First-principles data

Within harmonic transition-state theory on rev-vdW-DF2, the reaction tmm* + O* → CH2C(CH)CH2* + OH* on Ru(10-11) (tmm: trimethylenemethane) (remark: this method missed its lab check on barriers) is found to have a log10 of the forward rate constant in s⁻¹ (200 °C, per site at unit coverages) of -1.1, a log10 of the forward rate constant in s⁻¹ (300 °C, per site at unit coverages) of 1.4, a log10 of the forward rate constant in s⁻¹ (400 °C, per site at unit coverages) of 3.2 and a log10 of the backward rate constant in s⁻¹ (300 °C, per site at unit coverages) of 5.0.

Mo(CO)_ads → Mo_ads + CO_ads on molybdenum (111) was studied in harmonic transition-state theory on optB88-vdW//rev-vdW-DF2 (remark: the same calculation in rev-vdW-DF2 missed its lab check on barriers), where its log10 of the forward rate constant in s⁻¹ (200 °C) equals 11.1, its log10 of the forward rate constant in s⁻¹ (300 °C) equals 11.3, its log10 of the forward rate constant in s⁻¹ (400 °C) equals 11.5 and its log10 of the backward rate constant in s⁻¹ (300 °C, per site at unit coverages) equals 9.3.

Within harmonic transition-state theory on rev-vdW-DF2, the dissociation of adsorbed CH₂C(O)O into adsorbed CHC(O)O and H on Rh(111) (remark: this method missed its lab check on barriers) is found to have a log10 of the forward rate constant in s⁻¹ (200 °C) of 6.3, a log10 of the forward rate constant in s⁻¹ (300 °C) of 7.6, a log10 of the forward rate constant in s⁻¹ (400 °C) of 8.5 and a log10 of the backward rate constant in s⁻¹ (300 °C, per site at unit coverages) of 8.1.

Within harmonic transition-state theory on RPBE//rev-vdW-DF2, SiBr* dissociation to Br* and Si* on the W(110) surface (remark: the saddle is mainly another motion than the bond's breaking) is found to have a log10 of the forward rate constant in s⁻¹ (200 °C) of 7.9, a log10 of the forward rate constant in s⁻¹ (300 °C) of 8.6, a log10 of the forward rate constant in s⁻¹ (400 °C) of 9.2 and a log10 of the backward rate constant in s⁻¹ (300 °C, per site at unit coverages) of 4.4.

Within harmonic transition-state theory on rev-vdW-DF2, the reaction CH2CHCCH2* + O* → CH2CHCCH* + OH* on Ir(211) (remark: this method missed its lab check on barriers; a much lower path may exist) is found to have a log10 of the forward rate constant in s⁻¹ (200 °C, per site at unit coverages) of -3.6, a log10 of the forward rate constant in s⁻¹ (300 °C, per site at unit coverages) of -0.7, a log10 of the forward rate constant in s⁻¹ (400 °C, per site at unit coverages) of 1.3 and a log10 of the backward rate constant in s⁻¹ (300 °C, per site at unit coverages) of -2.7.

bond cleavage in adsorbed SiH₃ yielding SiH₂* + H* on the Mo/Si termination of tetragonal MoSi₂(110) was studied in harmonic transition-state theory on rev-vdW-DF2 (remark: this method missed its lab check on barriers), where its log10 of the forward rate constant in s⁻¹ (200 °C) equals 11.5, its log10 of the forward rate constant in s⁻¹ (300 °C) equals 11.8, its log10 of the forward rate constant in s⁻¹ (400 °C) equals 12.1 and its log10 of the backward rate constant in s⁻¹ (300 °C, per site at unit coverages) equals 8.6.

Within harmonic transition-state theory on r2SCAN+rVV10//rev-vdW-DF2, the surface reaction Al(CH₃)F_ads → Al(CH₃)_ads + F_ads on IrAl(110), Al/Ir termination (remark: the same calculation in rev-vdW-DF2 missed its lab check on barriers) is found to have a log10 of the forward rate constant in s⁻¹ (200 °C) of 2.5, a log10 of the forward rate constant in s⁻¹ (300 °C) of 4.4, a log10 of the forward rate constant in s⁻¹ (400 °C) of 5.7 and a log10 of the backward rate constant in s⁻¹ (300 °C, per site at unit coverages) of 11.3.

the surface reaction NH₃* + F* → NH₂* + HF* on the Al-terminated Al₃Ti(110) surface was studied in harmonic transition-state theory on optB88-vdW//rev-vdW-DF2 (remark: the same calculation in rev-vdW-DF2 missed its lab check on barriers; a lower minimum lies just before the saddle), where its log10 of the forward rate constant in s⁻¹ (200 °C, per site at unit coverages) equals -2.6, its log10 of the forward rate constant in s⁻¹ (300 °C, per site at unit coverages) equals 0.0 and its log10 of the forward rate constant in s⁻¹ (400 °C, per site at unit coverages) equals 1.8.